DFT results

crystal & symmetry & theory & transverse speed of sound in a polycrystal [km/s] & elastic Debye temperature [K] \\
\hline
ScMnRuSi$_{2}$ & I$\bar{4}$m2 & DFT-PBEsol & 3.525 & 476.6 \\